* ruthenium monoaluminide in Pm3̄m, cubic, freestanding 1.9 nm thick membrane with (110) surface orientation, made, number of atomic layers: 9, T: 300 K, transport axis: [11̄0]: PBEsol on rescaled r2SCAN geometries (remark: not checked against measurements; functionals differ widely on its moments) Sharvin conductance per unit width 22.9 G₀/nm, ballistic conductance per unit cross-sectional area 0.937 ×10¹⁵ S/m², ratio of ballistic conductance per cross-sectional area to that of the bulk 0.684, conductivity ratio σ/σ_bulk assuming equal, constant relaxation times 0.538
* single W atom on freestanding pristine monolayer 1T-HfSe₂: r2SCAN+rVV10 (remark: this method missed its lab check; may not be converged) E_ads at the most favorable site, referenced to the isolated atom, positive for binding 4.02 eV, ETS (through-sheet penetration, free atom = 0) -2.35 eV, energy of the W atom at its global minimum site, bulk W as reference 4.34 eV, energy of the penetration transition state referenced to bulk W 6.01 eV
* interstitial H near the interface of amorphous Al2O3 on amorphous In3GaZn2O8, 0.2 Å into the amorphous Al2O3 from interface 2, bonded to 1 O at charge +1, bonded to 1 Ga at charge -1: HISS (remark: one site in one model; one charge is only metastable; its depth differs with its charge; the same calculation in HSE06 missed its lab check) (+1/-1) charge transition level above the a-In₃GaZn₂O₈ VBM 3.98 eV
* D011 Al₃Ni, crystal structure from r2SCAN, cell edges c, a, b in order of increasing length: LAK (ρ₀λ)_a, constant mean free path 18.4 ×10⁻¹⁶ Ω m², ρ₀λ product along b (constant mean free path approximation) 12.7 ×10⁻¹⁶ Ω m², ρλ along the c axis at constant λ 16.3 ×10⁻¹⁶ Ω m², ρλ product (constant mean free path, from the direction-averaged conductivity) 15.4 ×10⁻¹⁶ Ω m²
* Σ19 (532)[1̄11] STGB in fcc Au: DFT (r2SCAN) radius of the largest interstitial hole, to the nearest nucleus 2.35 Å
* disordered RuO₂ adlayer on Ru(0001) with surface OH coverage of 3.8 per nm² (model of native RuOx on Ru), reaction O-H* + MoF6 → O-MoF5* + HF, 1.57 nm² supercell: optB88-vdW//r2SCAN+rVV10 (remark: not checked against measurements; its electronic state is in doubt; one patch of a glass that a learned potential made; the reference surface relaxed to a lower form) reaction energy for desorption of the gaseous product 0.65 eV
* a-InGaZnO₄ model prepared by cooling at 270 K/ps, Zn atom (bonded to 5 O; 2.54 Å from the defect) at interstitial H (charge -1; as a hydroxyl; nearest metals Ga at 2.3 Å, Ga at 2.3 Å, Zn at 2.4 Å, Zn at 2.5 Å and In at 3.2 Å): HSE06 on r2SCAN geometries (remark: such values missed their lab check; a learned potential made the glass; metals trap two of the electrons, and in HSE06 such forms are almost never as stable as charge +1; includes a lasting rearrangement of the glass; the sign means little, as η is near 1) ⁶⁷Zn NMR quadrupolar coupling parameter C_Q -31.1 MHz
* PtAl in P2₁3, cubic, native Pt interstitial: RPBE (remark: not checked against measurements) E_f,eff (300 °C, stoichiometric composition) 3.69 eV